Simulation summary

HfSnGe2O8 (space group Cmm2), -2.4% biaxial strain in the (010) plane by mBJ -> calculated minimum direct energy gap 4.164 eV
α-B (space group R-3m), +0.75% uniaxial strain along [1-100] by DFT (r2SCAN) -> calculated minimum direct energy gap 2.098 eV [observed: B (amorphous): smallest direct gap = 1.38 eV (film, from spectral dependence of imaginary permittivity, optical constants)]